DFT results

1. Ta$_{2}$GeC [P6$_{3}$/mmc], (0001)-oriented surface: r2SCAN E$_{surf}$ 2.27 J m⁻²
2. ordered GaSb$_{0.2}$As$_{0.8}$ [P2$_{1}$], (301)-oriented surface: r2SCAN+rVV10 E$_{surf}$ 0.72 J m⁻²
3. Na$_{4}$CaCr$_{3}$O$_{12}$ [Ia-3]: r2SCAN modulus of elasticity in shear 15 GPa, elastic modulus 40 GPa
4. ZnBeTe$_{2}$ [R3m]: r2SCAN+rVV10 compression modulus 56 GPa